Computed values

| Crystal | Symmetry | System | Theory | Ionization potential [eV] |
|---|---|---|---|---|
| CeRbTe$_2$ | R$\bar{3}$m | (10$\bar{1}$4) face | r²SCAN+rVV10 | 3.99 |
| SrCaGe | Pnma | (100) surface | r2SCAN | 2.25 |
| Zn$_3$LiRbO$_4$ | Cm | (010) face | r2SCAN | 4.99 |
| AlSrSiN$_3$ | P2$_1$ | (100) face | r2SCAN | 3.60 |
| BiSr$_2$RbO$_5$ | Immm | (011) face | r²SCAN+rVV10 | 3.96 |
| MgCa$_2$BaSi$_2$O$_8$ | P$\bar{3}$ | (0001) face | r2SCAN | 5.77 |
| ordered AlAs$_{0.5}$P$_{0.5}$ | P$\bar{4}$m2 | (112) face | r2SCAN | 5.76 |
| pyrochlore Mn$_2$Y$_2$O$_7$ | - | (211) face | r²SCAN+U | 5.51 |
| Ag$_3$BO$_3$ | R$\bar{3}$c | (01$\bar{1}$2) face | r²SCAN+rVV10 | 5.37 |
| brownmillerite-type In$_2$Sr$_2$O$_5$ | - | (010) face | PBEsol | 5.62 |
| Sn$_2$Te$_3$ | Pnma | (001) face | r2SCAN | 5.07 |
| Cs2KMoF6 | Fm-3m | (111) surface | r²SCAN+U | 3.23 |